DFT results

Within r2SCAN+rVV10, AlMe2Cl adsorbed on bare C54-TiSi2(001) (coverage 0.64 × 10¹⁴ cm⁻², molecular state) (remark: the thin slab distorts; the surface is metastable, as it has a lower form; at best metastable, as a reacted form is lower in r2SCAN+rVV10) is found to have a maximum change in Al–C bond length upon adsorption of 0.095 Å and a maximum change in C–H bond length upon adsorption of 0.013 Å.